Computed values

Formula & Space group & Method & ΔE$_{mix}$ vs. Pmm2 Pb$_2$HfTiO$_6$ and Pmm2 Pb$_2$NbTiO$_6$ [meV atom⁻¹] \\
\hline
Pb4HfNbTi2O12 & Amm2 & r2SCAN & 5.260 \\